Simulation summary

HSE06 hybrid DFT gives a substitutional Cu impurity at the Hf site in ordered Hf0.5Zr0.5O2 in Pc (polar orthorhombic phase, Hf and Zr in alternate (001) planes, charge -1, spin 1, about C1 symmetry, nucleus: O with 1 Cu at 1.93 Å and 2 Zr at 2.04 to 2.16 Å, 1.93 Å from the atom with the most spin) an oxygen-17 hyperfine interaction tensor eigenvalue closest to zero of -7.66 MHz, a principal component of A(¹⁷O) with the second-largest magnitude of -8.08 MHz, a largest-magnitude principal value of the ¹⁷O hyperfine tensor of -75.3 MHz and a core-polarization contribution to the ¹⁷O isotropic hyperfine coupling constant of 18.6 MHz.